Calculated properties

Formula, Case, Functional, Remark, NQCC C_Q for ¹⁷O [MHz]
amorphous In-Ga-Zn-O (In:Ga:Zn = 3:1:2), "O atom (bonded to 3 In and 1 Zn; 3.62 Å from the defect) at an O vacancy (charge 0; the missing O was bonded to 2 In and 1 Ga; nearest metals Ga at 1.5 Å, In at 1.8 Å, In at 2.5 Å, Ga at 3.4 Å and Zn at 3.5 Å)", LAK on r²SCAN geometries, such values missed their lab check; a learned potential made the glass, -2.09